Calculated properties

LDA predicts that Ge₆Ir₇Y₄ [Im3̄m] has a density of states N(E) averaged over approximately E_F ± 0.4 eV of 0.384 states/eV per atom.
LDA predicts that ZrRh3Zn2 [P-3m1] has a density of states N(E) averaged over approximately E_F ± 0.4 eV of 0.377 states/eV per atom.
HSE06 predicts that Y substituting for Nb (5-fold site) in gamma-Nb4N3 [I4/mmm] (1 in 20) has a density of states N(E) averaged over approximately E_F ± 0.4 eV of 0.325 states/eV per atom.
r²SCAN+D3(BJ) gives the Nb_Si defect in Si₂Ta [P3₁12] (sublattice concentration 1/18) a density of states N(E) averaged over approximately E_F ± 0.4 eV of 0.314 states/eV per atom.
HSE06 predicts that the V_P (q = 0) defect in HfP₃Rh₆Si [P6̄] (33-atom host supercell) has a density of states N(E) averaged over approximately E_F ± 0.4 eV of 0.359 states/eV per atom.
r²SCAN gives the Fe_Si defect (10-fold site) in Si₃Ta₅ [Fmmm] (sublattice concentration 1/12) a density of states N(E) averaged over approximately E_F ± 0.4 eV of 0.350 states/eV per atom, a degree of spin polarisation around E_F of -16.80 %, a net μ_spin per cell of 2.821 μ_B and a largest local magnetic moment (spin contribution) of 2.651 μ_B.
r²SCAN+rVV10 predicts that the Al_Co defect in Co₄NbRu [F4̄3m] (sublattice concentration 1/16) has a density of states N(E) averaged over approximately E_F ± 0.4 eV of 0.920 states/eV per atom, a degree of spin polarisation around E_F of -48.28 %, a net μ_spin per cell of 27.74 μ_B and a largest local magnetic moment (spin contribution) of 1.902 μ_B.
HSE06 gives a neutral Ti-on-Hf antisite in HfTiAl4 [F-43m] (48-atom cell) a density of states N(E) averaged over approximately E_F ± 0.4 eV of 0.255 states/eV per atom.
HSE12 gives B2 CuPd [Pm3̄m] a density of states N(E) averaged over approximately E_F ± 0.4 eV of 0.200 states/eV per atom.
PBEsol predicts that the K_Ba defect in AsBa₄ [I4/m] (sublattice concentration 1/20) has a density of states N(E) averaged over approximately E_F ± 0.4 eV of 1.033 states/eV per atom.
HSE03 gives Mg₉Si₅ [P6₃/m] a density of states N(E) averaged over approximately E_F ± 0.4 eV of 0.061 states/eV per atom.
HSE06 gives In substituting for Al in TiAuAl [I4mm] (1 in 9) a density of states N(E) averaged over approximately E_F ± 0.4 eV of 0.398 states/eV per atom.
r²SCAN gives InSb₃Sn₂ [I4/mmm] (remark: doubtful) a density of states N(E) averaged over approximately E_F ± 0.4 eV of 0.450 states/eV per atom.
WC gives Bi₂CuO₄ [P4/ncc] (remark: not the ground state) a density of states N(E) averaged over approximately E_F ± 0.4 eV of 0.337 states/eV per atom and a largest local magnetic moment (spin contribution) of 0.000 μ_B. When Bi2CuO4 (P4/ncc) is measured, the ordered moment is 0.63 μB (for Cu, very low temperature).
r²SCAN+SOC predicts that a neutral Rh vacancy (site 1 of 2) in IrRh4Al5 [P4/mmm] (40-atom cell) has a density of states N(E) averaged over approximately E_F ± 0.4 eV of 0.258 states/eV per atom.
r²SCAN-L gives the Oᵢ (q = 0) defect in Al₂CNTa₄ [P3̄m1] (32-atom host supercell) a density of states N(E) averaged over approximately E_F ± 0.4 eV of 0.311 states/eV per atom.
HISS gives the Ta_Co defect in L21 Co₂MnSi (sublattice concentration 1/16) a density of states N(E) averaged over approximately E_F ± 0.4 eV of 0.240 states/eV per atom, a net μ_spin per cell of 42 μ_B and a largest local magnetic moment (spin contribution) of 3.679 μ_B.
LDA gives Pd₂Sc₂Sn [P4/mbm] a density of states N(E) averaged over approximately E_F ± 0.4 eV of 0.533 states/eV per atom.
HSE06 gives Fe substituting for Co (site 2 of 2) in Ti2IrCo2PtAl2 [P-4m2] (25% Fe) a density of states N(E) averaged over approximately E_F ± 0.4 eV of 0.251 states/eV per atom, a degree of spin polarisation around E_F of 86.07 %, a net μ_spin per cell of 5 μ_B and a largest local magnetic moment (spin contribution) of 1.786 μ_B.
r²SCAN+rVV10 predicts that the Ni_Nb defect in 1T-NbSe₂ (with 25% nickel) has a density of states N(E) averaged over approximately E_F ± 0.4 eV of 0.564 states/eV per atom.
optB86b-vdW predicts that Al₃CoRu₂ [Fmmm] (remark: doubtful) has a density of states N(E) averaged over approximately E_F ± 0.4 eV of 0.678 states/eV per atom.
HISS gives CoPt₃Se₈ [R3̄m] a density of states N(E) averaged over approximately E_F ± 0.4 eV of 0.251 states/eV per atom.
vdW-DF2 gives Hf₃In₄N₈Zr [I4mm] a density of states N(E) averaged over approximately E_F ± 0.4 eV of 0.200 states/eV per atom.
HSE06 gives TaPt [P4/nmm] a density of states N(E) averaged over approximately E_F ± 0.4 eV of 0.349 states/eV per atom.